Calculated properties

## Al3NPSb in Cm
HSE06 results
D(E) averaged from about 0.4 eV below to about 0.4 eV above EF: 0.090 states/eV per atom

## Fe2InB2 in Cmmm
PBEsol results
D(E) averaged from about 0.4 eV below to about 0.4 eV above EF: 0.473 states/eV per atom
maximum atom-resolved spin moment: 1.048 μB

## Bi4PdRh in P2/m
MS-B86bl results
D(E) averaged from about 0.4 eV below to about 0.4 eV above EF: 0.298 states/eV per atom

## LaRh2NiB in P4/mmm
r2SCAN results
D(E) averaged from about 0.4 eV below to about 0.4 eV above EF: 0.223 states/eV per atom
highest Γ-point phonon frequency of the simulation cell: 591.6 cm^-1

## Ge2Te2SSe in Cm
optB88-vdW results
D(E) averaged from about 0.4 eV below to about 0.4 eV above EF: 0.403 states/eV per atom

## Cr3Si-type Mo3Pt
LDA results
D(E) averaged from about 0.4 eV below to about 0.4 eV above EF: 0.936 states/eV per atom

## HfW2N3 in R32
PBEsol results
D(E) averaged from about 0.4 eV below to about 0.4 eV above EF: 0.347 states/eV per atom
isotropic shear modulus μ (Hill approximation): 205.5 GPa
modulus of elasticity (Hill average): 517.9 GPa
C11: 635.8 GPa
C12: 194.6 GPa
C13: 203.9 GPa

## Ni4Ga4SiGe in C2/m
SOGGA results
D(E) averaged from about 0.4 eV below to about 0.4 eV above EF: 0.289 states/eV per atom

## Ga6AlBi7 in R3m, on the lattice of Ga6AlSb7
r2SCAN results
D(E) averaged from about 0.4 eV below to about 0.4 eV above EF: 0.050 states/eV per atom

## Mn3GaC in Pm-3m
PBEsol results
D(E) averaged from about 0.4 eV below to about 0.4 eV above EF: 0.880 states/eV per atom
spin polarization around the Fermi energy: -26.12 %
highest Γ-point phonon frequency of the simulation cell: 753.6 cm^-1
maximum atom-resolved spin moment: 1.202 μB
observed: ordered moment 1.8 μB (cubic, for Mn, 4.2 K)

## NiPtPd8Bi2 in C2/m
LDA results
D(E) averaged from about 0.4 eV below to about 0.4 eV above EF: 0.916 states/eV per atom

## TaMo3Se7Te in P3m1
LDA results
D(E) averaged from about 0.4 eV below to about 0.4 eV above EF: 0.243 states/eV per atom

## HfZrTiTe3S3 in P1
optB86b-vdW results
D(E) averaged from about 0.4 eV below to about 0.4 eV above EF: 0.308 states/eV per atom

## ZrCo2Ge in Immm
r2SCAN+rVV10 results
D(E) averaged from about 0.4 eV below to about 0.4 eV above EF: 0.217 states/eV per atom
spin polarization around the Fermi energy: 81.30 %
maximum atom-resolved spin moment: 1.186 μB

## LaRhGa in Amm2
HISS results
D(E) averaged from about 0.4 eV below to about 0.4 eV above EF: 0.540 states/eV per atom

## In4Bi3N in P-43m
HSE06 results
D(E) averaged from about 0.4 eV below to about 0.4 eV above EF: 0.397 states/eV per atom